Simulation summary

At the rev-vdW-DF2 level, subsurface interstitial P under the Pd(100) surface (1.6 P atoms/nm², most stable site 2.15 to 4.3 Å deep) shows a perpendicular height of phosphorus measured from the outermost atoms of the clean surface of -3.65 angstrom, a distance between P and the closest Pd atom of 2.18 angstrom and a QTAIM charge of P of 0.65 e.